Simulation summary

pristine Ta(110), C atom (in CH3; bonded to 3 H, and to 3 Ta of the surface) of reacted Pt(MeCp)Me3 (split into C8H13Pt (on Ta) and CH3 (on Ta)), θ = 0.81 nm⁻² by r2SCAN on r2SCAN+rVV10 geometries (remark: other products may be lower) → Bader charge on C in the ground state -0.70 e, Bader charge on core-ionised C, counting the hole's positive charge -1.37 e, Bader electrons gained by the adsorbate upon core-hole creation (overestimates the charge transfer) 0.62
clean, distorted cubic TaN(100) surface, C atom (bonded to 3 H and C; one of 6 alike) of intact adsorbed SiH2(NHtBu)2, θ = 0.65 nm⁻² by r2SCAN on r2SCAN+rVV10 geometries (remark: the thin slab distorts; the surface is metastable, as it has a lower form; the hole is probably overscreened in this small cell) → Bader charge on core-ionised C, counting the hole's positive charge -1.11 e, Bader electrons gained by the adsorbate upon core-hole creation (overestimates the charge transfer) 0.54
clean GaAs(110) surface, C atom (bonded to 3 H and N; one of 6 alike) of intact adsorbed HfCp(NMe2)3, θ = 0.74 nm⁻² by r2SCAN on r2SCAN+rVV10 geometries → Bader charge on C in the ground state 0.31 e, Bader charge on core-ionised C, counting the hole's positive charge -0.82 e, Bader electrons gained by the adsorbate upon core-hole creation (overestimates the charge transfer) 0.17, full span of initial-state C 1s XPS shifts within the set of like atoms (highest − lowest) 0.41 eV
α-cristobalite SiO2(101) surface with 4.9 single silanol groups per nm², C atom (in C6H17HfN2S; bonded to 2 H, N and C; one of 2 alike) of the adsorbed product of the step O-Hf(NEtMe)3* + H2S → O-Hf(NEtMe)2(SH)* + HNEtMe (earlier: Hf(NEtMe)4 binds at O-H and loses NEtMe as HNEtMe), θ = 0.61 nm⁻² by r2SCAN on r2SCAN+rVV10 geometries (remark: the product may have lower forms) → Bader charge on C in the ground state 0.39 e, Bader charge on core-ionised C, counting the hole's positive charge -0.73 e, Bader electrons gained by the adsorbate upon core-hole creation (overestimates the charge transfer) 0.07